orthorhombic Ir₃Co₄ intermetallic (Immm, No. 71) was studied in DFT (r2SCAN), where its magnetization M equals 1.46 μB per atom.